First-principles data

Sr₂TiHfO₆ (space group Amm2, #38); PBE (remark: doubtful); CBM effective mass 1.91 m_0
anti-CdCl2-type Cs₂O, -1.2% biaxial strain in the (0001) plane; MS2; CBM effective mass 0.41 m_0
Pb₄Zr₂Sb₂O₁₃ (space group Imm2, #44), -2.4% uniaxial strain along [100]; rSCAN; CBM effective mass 0.36 m_0
Mo₂SSe₃, atomically thin sheet, +0.8% biaxial strain in its plane; LDA; CBM effective mass 0.56 m_0
KLaTi₂O₆ (space group Pmm2, #25); mBJ; CBM effective mass 1.03 m_0
LiMg₆InO₈ (space group P4/mmm, #123); PBE; CBM effective mass 0.38 m_0
3R-MoSSe, -1% uniaxial strain along [11-20]; r2SCAN (remark: doubtful); CBM effective mass 0.57 m_0
Cu₂GaScO₄ (space group P3̄m1, #164); PBEsol; CBM effective mass 0.47 m_0
Cu₂Ga₂SSe₃ (space group C2, #5); LDA; CBM effective mass 0.06 m_0
TiO₂-B, +1.5% biaxial strain in the (100) plane, other dimensions held; GFN1-xTB (tight binding) (remark: doubtful); CBM effective mass 2.61 m_0; vs measured: unstrained TiO2 (anatase, I41/amd): electron mass = 1 m_e (smallest effective mass, slightly oxygen-deficient)
KScSn₂O₆ (space group P4/mmm, #123); PBEsol; CBM effective mass 0.24 m_0
GeSi3 (space group Cm), +2% uniaxial strain along [001], other dimensions held; GFN1-xTB (tight binding) (remark: doubtful); CBM effective mass 0.35 m_0
La₂LuAl₃O₉ (space group P3̄m1, #164); r2SCAN; CBM effective mass 0.53 m_0
NaPt₂S₃ (space group R3̄m, #166); PBEsol; CBM effective mass 0.41 m_0
MgSnO₂ (space group P4mm, #99); rev-vdW-DF2 (remark: doubtful); CBM effective mass 0.53 m_0
SnS, atomically thin sheet, on the lattice of SnSe; PBEsol; CBM effective mass 0.21 m_0